Simulation summary

With r²SCAN ΔSCF on HSE06 geometries, we obtain for an O atom (bonded to 1 Ga at 1.82 Å, 1 Zn at 1.98 Å and 1 In at 2.05 Å; 2.1 Å from the defect's centre; 1.8 Å into the amorphous InGaZnO4 from the interface) at a Ga vacancy with added H (charge -2; 1.1 Å into the amorphous InGaZnO4 from the interface) in a stack of a-SiO₂/a-InGaZnO₄ stack (model 2) (remark: atoms' shifts narrowly missed their lab check; one small model of the interface; includes a wider rearrangement of the stack; atoms move off their sites) a core-level O 1s binding-energy shift (relative to the mean line inside the amorphous InGaZnO4 without the defect) of -1.09 eV.

With LAK ΔSCF on r²SCAN geometries, we obtain for an O atom (neighbours Ga at 1.84 Å (which has 4 O), Ga at 1.89 Å (5 O), Ga at 2.22 Å (5 O); 3.43 Å from the defect) at an O vacancy (charge 0; the missing O was bonded to 3 Ga; nearest metals Ga at 1.5 Å, Ga at 1.6 Å, Ga at 2.6 Å, Ga at 3.5 Å and Zn at 3.5 Å) in amorphous In-Ga-Zn oxide (In:Ga:Zn = 1:4:1) (remark: not checked against measurements; a learned potential made the glass) a core-level O 1s binding-energy shift (relative to its element's mean in the defect-free film) of -0.50 eV.

Calculations on an O atom (bonded to 2 Si at 1.60 to 1.61 Å with an angle of 138°; 5.3 Å from the defect's centre; 4.5 Å into the amorphous SiO2 from the interface) at an O vacancy (charge 0; 2.0 Å into the amorphous SiO2 from the interface) in a stack of (001)-oriented monoclinic HfO₂ on amorphous SiO₂ with r²SCAN ΔSCF on HSE06 geometries (remark: atoms' shifts narrowly missed their lab check; one small model of the interface; includes this model's interface dipole) yield a core-level O 1s binding-energy shift (relative to the mean line inside the monoclinic HfO2 without the defect) of 1.43 eV.

With HSE06 ΔSCF, we obtain for an O atom (bonded to 2 Al at 1.83 to 1.85 Å and 2 In at 2.26 to 2.34 Å; 4.0 Å from the defect's centre; at the interface) at an O vacancy with 2 N in place of 2 O beside it (charge +4; 0.9 Å into the amorphous Al2O3 from the interface) in a stack of a-Al₂O₃/bixbyite In₂O₃(001) (remark: atoms' shifts narrowly missed their lab check; one small model of the interface; includes a wider rearrangement of the stack; atoms move off their sites) a core-level O 1s binding-energy shift (relative to the mean line inside the bixbyite In2O3 without the defect) of 1.49 eV.

With r²SCAN ΔSCF on HSE06 geometries, we obtain for an O atom (bonded to 1 Si at 1.69 Å and 3 Hf at 2.31 to 2.53 Å; 4.6 Å from the defect's centre; 1.1 Å into the amorphous HfO2 from the SiO2/HfO2 interface nearest the channel's upper face) at an O vacancy (charge +2; 0.1 Å into the amorphous SiO2 from the SiO2/HfO2 interface nearest the channel's upper face) in a stack of HfO₂/SiO₂ bilayer on (001) silicon (remark: atoms' shifts narrowly missed their lab check; one small model of the interface; includes a wider rearrangement of the stack; a final state kept from drawing electrons into an empty level) a core-level O 1s binding-energy shift (relative to the same atom without the defect) of 1.62 eV.

With r²SCAN ΔSCF, we obtain for an O atom (neighbours Ga at 1.84 Å (which has 4 O), Zn at 1.93 Å (4 O), In at 2.21 Å (6 O); 3.0 Å from the defect) at an O vacancy (charge +2; the missing O was bonded to 1 Ga and 3 Zn; nearest metals Zn at 2.0 Å, Zn at 2.0 Å, Ga at 2.2 Å, Zn at 2.8 Å and Ga at 3.0 Å) in a-In–Ga–Zn–O with cation ratio In:Ga:Zn = 1:3:6 (remark: not checked against measurements; a learned potential made the glass; includes a lasting rearrangement of the glass; without the cell's charged background, about 0.2 eV higher per unit of positive charge) a core-level O 1s binding-energy shift (relative to its element's mean in the defect-free film) of -0.44 eV.

Calculations on an O atom (bonded to 2 Si at 1.63 Å with an angle of 128°; 1.5 Å from the defect's centre; 1.8 Å into the amorphous SiO2 from the interface) at a regular Si-Si bond with added 2 F (charge 0; 1.1 Å into the amorphous SiO2 from the interface) in a stack of SiO₂/Si(001) with r²SCAN ΔSCF on HSE06 geometries (remark: atoms' shifts narrowly missed their lab check; one small model of the interface; atoms move off their sites) yield a core-level O 1s binding-energy shift (relative to the mean line inside the amorphous SiO2 without the defect) of -0.30 eV.

With r²SCAN ΔSCF on r²SCAN+rVV10 geometries, we obtain for an O atom (bonded to C; accepting 3 H bonds from O) of intact adsorbed hexafluoroacetylacetone (enol) on hydroxylated hexagonal La₂O₃(0001) (10.0 OH/nm²) (coverage 0.83 per nm²) (remark: not checked against measurements; one of several forms of this termination; the surface is metastable, as it has a lower form; a bond of the surface opens; a little less sure, as it converged slowly) a core-level O 1s binding-energy shift (relative to O bonded to C in gaseous Hhfac) of -4.22 eV and a final-state (screening) part of the O 1s shift (relative to O bonded to C in gaseous Hhfac) of -1.11 eV.

With r²SCAN ΔSCF, we obtain for an O atom (bonded to 4 Hf at 2.11 to 2.37 Å; 3.7 Å from the defect's centre; 4.3 Å into the monoclinic HfO2(001) from the electrode's outer plane) at H on O's site (1.6 Å into the monoclinic HfO2(001) from the electrode's outer plane) in a stack of Ti₃AlC(001)/monoclinic HfO₂(001)/Ti₃AlC(001) (remark: atoms' shifts narrowly missed their lab check; one small model of the interface; the stack's own moments are left out; the shift's zero is unsure by a few tenths of an eV) a core-level O 1s binding-energy shift (relative to the mean line 3 to 5.5 Å from the metal in the monoclinic HfO2(001) without the defect) of -0.05 eV.

Calculations on an O atom (neighbours Ga at 1.86 Å (which has 5 O), Ga at 1.90 Å (4 O), Zn at 2.03 Å (5 O); 2.73 Å from the defect) at interstitial H (charge -1; as H on metal; nearest metals Ga at 1.6 Å, Ga at 1.8 Å, Ga at 2.8 Å, In at 3.0 Å and Ga at 3.2 Å) in amorphous In-Ga-Zn oxide (In:Ga:Zn = 1:2:1) with r²SCAN ΔSCF (remark: not checked against measurements; a learned potential made the glass; usually not the lowest form at this charge; without the cell's charged background, about 0.2 eV higher per unit of positive charge) yield a core-level O 1s binding-energy shift (relative to its element's mean in the defect-free film) of -0.57 eV.

With r²SCAN ΔSCF on HSE06 geometries, we obtain for an O atom (bonded to 2 Si at 1.61 Å with an angle of 139°; 5.4 Å into the amorphous SiO2 from the interface) in a stack of SiO2 on 3C-SiC(001) (remark: atoms' shifts narrowly missed their lab check; one small model of the interface) a core-level O 1s binding-energy shift (relative to the mean line inside the amorphous SiO2) of -0.15 eV.

Calculations on an O atom (bonded to 1 B at 1.36 Å and 1 Si at 1.62 Å with an angle of 130°; bonded to the added B; 5.2 Å into the amorphous SiO2 from the interface) at a Si dangling bond (backed by three O) with B in place of the Si (charge 0; 4.1 Å into the amorphous SiO2 from the interface) in a stack of SiO₂/Si₀.₇₅Ge₀.₂₅(110) stack with the Si₀.₇₅Ge₀.₂₅ coherently strained to silicon with HSE06 ΔSCF (remark: atoms' shifts narrowly missed their lab check; one small model of the interface) yield a core-level O 1s binding-energy shift (relative to the mean line inside the amorphous SiO2 without the defect) of 0.13 eV.